{"compound": "indium titanium tin oxide In₃TiSn₂O₆", "space_group": "C2/c, No. 15", "method": "r2SCAN", "total magnetic moment per atom [μ_B/atom]": 0.1}
{"compound": "Ca2PbCl6", "space_group": "P-31m", "system": "-0.75% biaxial strain in the (0001) plane", "method": "SOGGA11-X", "theoretical E_g (direct) [eV]": 6.700}
{"compound": "Cd3Hg3Se5Te", "space_group": "C2/m", "system": "on the lattice of Zn3Hg3Se5Te", "method": "HSE06", "electronic density of states near the Fermi level (within about 0.4 eV) [states/eV per atom]": 0.225}
{"compound": "LiC2S2", "space_group": "C2/m", "method": "HSE06", "theoretical VBM–CBM gap [eV]": 1.9}
{"compound": "Zr₂NiSbP", "space_group": "P6₃/mmc, No. 194", "system": "+2.4% (0001) biaxial strain", "method": "PBEsol+DMFT", "highest long-lived on-site d-electron moment in the paramagnetic (PM) phase [μB]": 0.037, "highest instantaneous on-site magnetic moment of the d electrons [μB]": 0.985, "quasiparticle mass enhancement factor m*/m_b": 1.038}
{"compound": "Pt₂SSe₃", "system": "2D sheet, using the Ge₂SSe₃ cell parameters", "method": "HSE03", "theoretical E_g (direct) [eV]": 2.020}
{"compound": "Co₃GaAl₂ intermetallic", "space_group": "P4/mmm, No. 123", "method": "WC", "theoretical VBM–CBM gap [eV]": 0.0}
{"compound": "Ta3Mo5", "space_group": "Imm2", "system": "at 2 GPa", "method": "EAM (force field)", "atomic volume [Å^3/atom]": 16}
{"compound": "Ti₄Mn₃Ru intermetallic", "space_group": "Pmmm, No. 47", "method": "PET-OMat-S (machine-learned potential)", "atomic volume [Å^3/atom]": 14}
{"compound": "thorium rhodium arsenide ThRhAs", "space_group": "P4̄3m, No. 215", "method": "SevenNet-l3i5 (machine-learned potential)", "ω_max(Γ) of the simulation cell [1/cm]": 158.9, "E − E(F4̄3m ordering) [meV atom⁻¹]": 555.8}
{"compound": "rhombohedral Bi", "space_group": "R-3m", "system": "-0.75% uniaxial strain along [11-20]", "method": "WC", "remark": "doubtful: the k-mesh, or the interpolation on it, may be too coarse", "electronic density of states near the Fermi level (within about 0.2 eV) [states/eV per atom]": 0.124}
{"compound": "scandium cobalt tin germanide Sc₂Co₄SnGe", "space_group": "P4/nmm, No. 129", "system": "using the Sc₂Ir₄SnGe cell parameters", "method": "r2SCAN", "c33 [GPa]": 108.8, "c44 [GPa]": 47.56, "polycrystalline Poisson's ratio ν (Hill average)": 0.223, "longitudinal acoustic velocity (polycrystalline average) [km/s]": 4.646, "transverse elastic wave velocity in the polycrystal [km/s]": 2.774, "Debye temperature from elastic wave velocities [K]": 364.1}
{"compound": "sodium erbium telluride NaErTe₂", "space_group": "R3̄m, No. 166", "method": "r2SCAN", "lowest ω_opt(Γ) (< 0 if imaginary) [1/cm]": 93.13}
{"compound": "La4CuAg2Ga", "space_group": "R-3m", "method": "PBEsol", "enthalpy of formation [eV atom⁻¹]": -0.3}
{"compound": "Mo₃S₂Se₄", "space_group": "Cm, No. 8", "system": "+0.75% (001) biaxial strain", "method": "rev-vdW-DF2", "atomic volume [Å^3/atom]": 20}
{"compound": "In₃Al₂N₃As₂", "space_group": "Cm, No. 8", "method": "PBEsol", "reflectance R at λ = 589 nm [%]": 30.25, "refractive index n (λ = 589 nm)": 3.369, "extinction coefficient at 589 nm": 0.480, "refractive index n (λ = 193 nm)": 1.807, "extinction coefficient at 193 nm": 2.120}